DFT results

We ran PBEsol+DMFT on IrRh2Co4 [C2/m] and found that its max. long-lived d moment (PM state) is 0.816 μ_B, its maximum short-time (τ = 0) d-shell moment is 1.667 μ_B and its QP mass enhancement is 1.914.
We ran PBEsol+DMFT on a neutral H interstitial in PtNi6Ge [P-6m2] (24-atom cell) and found that its max. long-lived d moment (PM state) is 0.214 μ_B and its maximum short-time (τ = 0) d-shell moment is 1.028 μ_B.
We ran PBEsol+DMFT on the point defect Cu_Ni in LiNbO3-type NiTiO3 (1-in-8 replacement) (remark: not the ground state) and found that its max. long-lived d moment (PM state) is 1.846 μ_B and its maximum short-time (τ = 0) d-shell moment is 1.892 μ_B.
When Ti2IrCo2NiAl2 [P-4m2] is calculated with PBEsol+DMFT, the max. long-lived d moment (PM state) is 0.612 μ_B, the maximum short-time (τ = 0) d-shell moment is 1.568 μ_B and the QP mass enhancement is 1.767.
We ran PBEsol+DMFT on TiMnSb [Pnma] and found that its max. long-lived d moment (PM state) is 2.816 μ_B and its maximum short-time (τ = 0) d-shell moment is 3.159 μ_B.
We ran PBEsol+DMFT on a neutral Fe-on-Ba antisite in Ba2FeTaO6 [P4/mmm] (30-atom cell) (remark: not the ground state; doubtful: the run may have ended in a false, metastable or unconverged electronic or spin state) and found that its max. long-lived d moment (PM state) is 4.817 μ_B and its maximum short-time (τ = 0) d-shell moment is 4.834 μ_B.
When Ti2TaSi6 [C222] is calculated with PBEsol+DMFT, the max. long-lived d moment (PM state) is 0.000 μ_B, the maximum short-time (τ = 0) d-shell moment is 1.631 μ_B and the QP mass enhancement is 1.068.
When the neutral point defect Ge_Mn (next to 3 Al, 2 Ge and 7 Mn) in Mn4AlGe [Pmc2_1] (supercell size: 24 atoms) is calculated with PBEsol+DMFT, the max. long-lived d moment (PM state) is 3.162 μ_B and the maximum short-time (τ = 0) d-shell moment is 3.408 μ_B.